| Crystal | Symmetry | System | Method | Remark | Result |
|---|---|---|---|---|---|
| orthorhombic PdAgCuSe4 | Imma | - | PBEsol+DMFT | - | max. long-lived d moment (PM state) 0.008 μ_B; largest equal-time local magnetic moment of any d shell 0.909 μ_B; mass enhancement factor 1.004 |
| trigonal K2MgCoH6 | P-3m1 | - | DFT (r2SCAN) | - | volume 13.9 Å3/atom |
| Sr3CaSe4 | Pm-3m | +1.12% shear strain between [110] and [001] | DFT-PBEsol | without LO-TO splitting | maximum zone-center phonon frequency (no LO-TO splitting) 161 1/cm |
| In3GaAs2Sb2 | Amm2 | - | PET-OMat-S (machine-learned potential) | - | frequency of the lowest Γ-point optical mode (negative values denote imaginary frequencies) 33.21 1/cm |
| monoclinic Ti7Fe4Co2 | C2/m | - | DFT-PBEsol | - | unit-cell parameter a 8.459 Å; b-axis lattice constant 4.797 Å; c lattice constant 8.860 Å; calculated density 6.600 g/cc; mean nearest-neighbour distance 2.464 Å; conventional unit cell angle β 108.8 degrees |
| trigonal Sn3S4SeTe | P3m1 | - | r²SCAN+D3(BJ) | - | calculated band gap 0.00 eV |
| tetragonal Ba4Hf3RuO12 | P4/mmm | - | DFT (r2SCAN) | - | volume 14.1 Å3/atom |
| tetragonal MnNi3 | I4/mmm | - | SevenNet-l3i5 (machine-learned potential) | - | E_form -0.10 eV/atom |
| monoclinic benzene (C6H6) | - | (001)-plane biaxial strain: -1.5% | PBEsol+D3(BJ) | - | me* 1.58 m_e |
| tetragonal Ti3HfCN3 | P4/mmm | - | hybrid DFT (HSE06) | - | volume 10.1 Å3/atom |
| orthorhombic CoNi3Se2S2 | Cmm2 | - | MS1 | doubtful: it includes the strain energy of another functional's geometry | E_form -0.23 eV/atom |
| orthorhombic PtCuF4 | Immm | +3% strain along the [100] axis, no transverse cell relaxation | hybrid DFT (HSE06) | doubtful: the k-mesh, or the interpolation on it, may be too coarse | net magnetic moment μ 0.11 μB per atom |